Calculated properties

Compound  Symmetry  Method  Theoretical band gap [eV]
zinc nitrate  R-3  HSE  4.34
cesium tetraiodoaluminate  Pnma  HSEsol  4.25
double perovskite LiBa2ReO6  Fm-3m  r2SCANh  3.11
Cr1 Cu1 F6  R-3  r2SCANh  1.52